wurtzite AlN [P6_3mc], substitutional Hf on the Al site complexed with substitutional Zn on the Al site, charge 0, atom: N with 2 Al at 1.86 Å, 1 Hf at 2.00 Å and 1 Zn at 2.06 Å, 2.0 Å from the defect by r2SCAN ΔSCF (remark: such values missed their lab check) => N 1s core-level shift relative to the perfect crystal -0.22 eV, N 1s BE shift due to initial-state effects, relative to the perfect lattice 0.09 eV, ΔEB(N 1s) due to final-state effects (vs. the pristine host) -0.31 eV
hydroxyl-covered (0001) face of alpha-Al2O3 bearing 15.3 bridged OH groups per square nanometre, N atom (in C10H24N3W; bonded to 2 C and W) of the adsorbed product of the step O-H* + W(NtBu)2(NMe2)2 → O-W(NtBu)2(NMe2)* + HNMe2, adsorbed at a surface density of 0.73 × 10¹⁴ per cm² by r2SCAN ΔSCF on r2SCAN+rVV10 geometries (remark: not checked against measurements; the product may have lower forms) => ΔBE(N 1s) relative to N coordinated to 2 C and one W in gaseous W(NtBu)2(NMe2)2 -1.69 eV, initial-state part of the N 1s shift (relative to N bonded to 2 C and W in gaseous W(NtBu)2(NMe2)2) -1.14 eV, final-state (screening) part of the N 1s shift (relative to N bonded to 2 C and W in gaseous W(NtBu)2(NMe2)2) -0.55 eV
hydroxylated monoclinic HfO2(-111), with 2.3 terminal OH and 2.3 bridging OH per nm², N atom (in C2CoNO3; bonded to O and Co) of the adsorbed product of the step Co(CO)3(NO) → Co(CO)2(NO)* + CO, coverage 0.76 per nm² by PBEsol ΔSCF on r2SCAN+rVV10 geometries (remark: not checked against measurements; the product may have lower forms; less sure, as electrons probably drifted into a level that the hole pulls down) => binding-energy shift ΔEb of the N 1s photoemission peak, taking N attached to both O and Co in gas-phase Co(CO)3(NO) as zero -1.88 eV
(-111)-oriented monoclinic ZrO2 after surface hydroxylation (4.5 × 10¹⁴ OH/cm² in bridging sites), N atom (bonded to 2 C and Zr; one of 2 alike) of intact adsorbed Zr(NEtMe)4, adsorbed at a surface density of 0.75 × 10¹⁴ per cm² by r2SCAN ΔSCF on r2SCAN+rVV10 geometries (remark: not checked against measurements; a bond of the surface opens) => ΔBE(N 1s) vs. N bonded to 2 C and Zr in Zr(NEtMe)4(g) -0.51 eV, initial-state part of the N 1s shift (relative to N bonded to 2 C and Zr in gaseous Zr(NEtMe)4) 0.42 eV, final-state (screening) part of the N 1s shift (relative to N bonded to 2 C and Zr in gaseous Zr(NEtMe)4) -0.93 eV